Calculations on a free-standing (011) film of 8 cation layers cut from polar orthorhombic (Pca21) HfO2 (polar axis c, with 5 H2O taken up on each face per 37 Å² cell) with r2SCAN+rVV10 (remark: not checked against measurements) yield a mean bond distance from O to its 3 nearest-neighbor cations at the surface the polarization points toward of 2.08 Å, a mean Bader charge q_B of μ_3-O at the surface on the positive side of the polarization of -1.30 e, an average bond length of OH coordinated to 1 cation on the positively polarized surface of 2.11 Å, an average QTAIM charge of OH with 1 cation neighbor at the surface with positive polarization charge of -0.68 e, an average M–(μ_2-OH) bond length at the P+ surface of 2.15 Å and a mean Bader charge of μ_2-OH on the face at the positive end of the polarization of -0.70 e.